Computed values

Crystal; Symmetry; System; Method; Remark; WF [eV]; measured
lanthanum gold bromide (La4AuBr5); C2/m; (010) slab, 6.1 Å film; PBEsol; -; 2.9; -
ZrAg2In intermetallic; Fm-3m; (110) slab, 9.5 Å film; r²SCAN+SOC; -; 4.5; -
ScPdNiGa; F-43m; (110) surface, 8.7 Å film; HSE06; -; 3.9; -
Mn; P63/mmc; (0001) slab, 5.9 Å film; LDA; -; 5.4; Mn (I-43m): work function = 4.1 eV (photoelectric)
strontium copper germanide (Sr3Cu2Ge3); Cmcm; (110) slab, 7.9 Å film; PBEsol; -; 3.1; -
Rh8Co intermetallic; I4/mmm; (001) slab, 5.6 Å film; PBEsol; not the ground state; 5.0; -
Ta2VFe intermetallic; P4/mmm; (110) slab, 4.3 Å film; PBEsol; -; 4.4; -
IrNiSi4; R-3m; (11-20) surface, 5.9 Å film; rev-vdW-DF2; -; 5.0; -
ScHfAu4; P4/mmm; (110) surface, 9.9 Å film; r2SCAN; -; 4.5; -
Au3Cu intermetallic; -; (0001)-oriented slab, about 12 Å thick ({0001} on the underlying hexagonal axes), with Ag for the outermost Au; r2SCAN; doubtful; 4.8; -
palladium gallium arsenide (Pd7GaAs2); I4/mmm; (100) slab, 7.9 Å film; PBEsol; -; 4.7; -
ZrRhAs; P-62m; (10-10) surface, 17.2 Å film; HSE06; doubtful: the cell's symmetry or starting geometry may have kept it from a lower structure; 3.5; -
Sr2InSn; Fm-3m; (110) surface, 11.3 Å film; mBEEF; -; 3.1; -
Ba2MgAu6Al; -; (11-20) film, about 10 Å thick (on the ordered crystal's own axes); PBEsol; -; 4.0; -
scandium zirconium phosphide (Sc5ZrP6); C2/m; (010) slab, 11.1 Å film; r2SCAN; -; 3.9; -
tantalum gallium nitride (Ta3Ga2N); P4132; (001) slab, 5.2 Å film; PBEsol; -; 3.9; -
MgIn3Sn2 intermetallic; -; (010)-oriented slab, about 14 Å thick (on the ordered crystal's own axes), with Sb for the outermost Sn; LDA; -; 4.2; -
Y2NiZn; -; (110) film, about 10 Å thick, with Sc for the outermost Y; HSE12; -; 3.5; -
zirconium molybdenum germanide (ZrMoGe); Pnma; (001) slab, 8.3 Å film; vdW-DF2; -; 3.9; -
Ca3Pd2 intermetallic; P4/mbm; (100) slab, 15.4 Å film; vdW-DF-C09; -; 2.2; -
Ti3TaMn2 intermetallic; P4/mmm; (101) slab, 11.3 Å film; PBEsol; -; 3.8; -
TaIrCo intermetallic; P63/mmc; (10-10) slab, 11.0 Å film; HISS+SOC; -; 3.6; -
yttrium zirconium nitride (YZr2N3); I4/mmm; (001) slab, 7.0 Å film; LDA; doubtful; 3.0; -
ZrCuGa intermetallic; Pnma; (010) slab, 4.1 Å film; r2SCAN; -; 4.4; -
palladium tin phosphide (Pd7SnP2); Fmmm; (110) slab, 7.9 Å film; AM05; -; 4.5; -
Zr8N2O; C2/m; (010) surface, 11.5 Å film; LDA; -; 2.7; -
CaRhBi intermetallic; Pnma; (100) slab, 14.6 Å film; r²SCAN+SOC; -; 4.0; -
RhPt3In intermetallic; Cmcm; (001) slab, 7.9 Å film; PBEsol; -; 5.1; -
TaW; P-1; (001) surface, 9.1 Å film; PBEsol; -; 4.8; -
BaSrGe2; Pmc21; (010) surface, 12.5 Å film; r²SCAN+D3(BJ)-ATM; -; 2.5; -
magnesium platinum gallium silicide (Mg4Pt2GaSi); P-6m2; (11-20) slab, 10.8 Å film; r²SCAN+SOC; -; 4.3; -
Ag6Al intermetallic; I4/mmm; (001) slab, 13.5 Å film; r2SCAN; -; 4.1; -